Ga dangling bond (backed by three As) with added H near the interface of Al2O3 on In0.5Ga0.5As(110), 0.8 Å into In0.5Ga0.5As from interface 2, the lower-side (110) In0.5Ga0.5As–Al2O3 interface / HSE06 (remark: one site in one model; shallow levels aren't counted; a lower structure may be missing) / q (E_VBM ≤ E_F ≤ E_CBM, In0.5Ga0.5As): 0.00 e